Calculated properties

SiO₂(101) surface (α-cristobalite) bearing 4.9 OH/nm² as single silanols, reaction O-BCl2* + NH3 → O-BCl(NH2)* + HCl (co-reactant's ligand exchange; following O-H* + BCl3 → O-BCl2* + HCl; the grafted B is bonded to one O of the surface), 1.63 nm² cell
functional: RPBE//r²SCAN+rVV10
remark: r2SCAN+rVV10 missed its lab check on barriers; other bonds change too
overall kinetic barrier for reaction and desorption (largest cumulative climb between any state and a later one): 0.81 eV